r2SCAN gives Li3La3InSi2 (P-62m) a number of electrons in occupied 5p states per In atom of 2.7, a centroid of the occupied In 5p PDOS (EF = 0) of -0.83 eV, a number of electrons in occupied 3p states per Si atom of 3.3 and a centroid of the occupied Si 3p PDOS (EF = 0) of -1.22 eV. r2SCAN gives orthorhombic Ru2 Sn3 Sr1 (#63) a mean Bader atomic volume of strontium of 20.1 Å³, a mean Bader atomic volume of ruthenium of 21.4 Å³ and a mean Bader atomic volume of tin of 23.7 Å³. r2SCAN+U shifted to the HSE06 gap gives MnGaNbO6 (P42nm) a calculated excess of the optical onset over the energy gap of 0.86 eV, an optical absorption edge at 10 μm⁻¹ (direct transitions only) of 3.71 eV, an absorption coefficient at 589 nm from direct transitions of 0.00 per μm and a theoretical maximum power conversion efficiency of a 0.5 μm thick solar cell from direct absorption of 2.9 %. r2SCAN gives tetragonal Ga2 Rh5 Ti1 (#139) a mean Bader atomic volume of titanium of 9.2 Å³, a mean Bader atomic volume of rhodium of 16.0 Å³ and a mean Bader atomic volume of gallium of 10.5 Å³.